Zr-Ir-Pd compound Zr2IrPd in P21/m
functional: r²SCAN
states at the Fermi level per eV per atom of its element (Zr 4d): 0.95
states at the Fermi level per eV per atom of its element (Ir 5d): 0.24
states at the Fermi level per eV per atom of its element (Pd 4d): 0.14

Zr-Ru-Ir-Ga compound Zr3RuIr2Ga3 in P-62m
functional: r²SCAN
states at the Fermi level per eV per atom of its element (Zr 4d): 0.72
states at the Fermi level per eV per atom of its element (Ru 4d): 0.38
states at the Fermi level per eV per atom of its element (Ir 5d): 0.32
states at the Fermi level per eV per atom of its element (Ga 4s): 0.014
states at the Fermi level per eV per atom of its element (Ga 4p): 0.44

Mg4In10Ga in I4/m
functional: r²SCAN
states at the Fermi level per eV per atom of its element (In 5s): 0.096
states at the Fermi level per eV per atom of its element (In 5p): 0.41
states at the Fermi level per eV per atom of its element (Ga 4s): 0.096
states at the Fermi level per eV per atom of its element (Ga 4p): 0.24

La2Ni4AuSi3 in P-4m2
functional: r²SCAN
states at the Fermi level per eV per atom of its element (La 5d): 0.72
states at the Fermi level per eV per atom of its element (La 4f): 0.084
states at the Fermi level per eV per atom of its element (Ni 3d): 0.68
states at the Fermi level per eV per atom of its element (Au 5d): 0.18
states at the Fermi level per eV per atom of its element (Si 3p): 0.56